{"formula": "Si3N4/Al0.25Ga0.75N system (polar Al0.25Ga0.75N orientations)", "case": "N atom (bonded to 2 Si at 1.64 to 1.66 Å with an angle of 152°; 0.0 Å from the defect's centre; 3.5 Å into the amorphous Si3N4 from the interface at the N face (000-1) of Al0.25Ga0.75N) at an N dangling bond (backed by two Si) (charge -1; 3.5 Å into the amorphous Si3N4 from the interface at the N face (000-1) of Al0.25Ga0.75N) in a stack", "xc": "r2SCAN ΔSCF on HSE06 geometries", "remark": "atoms' shifts narrowly missed their lab check; one small model of the interface; includes this model's interface dipole", "core-level N 1s binding-energy shift (relative to the mean line inside the Al0.25Ga0.75N without the defect) [eV]": -2.16}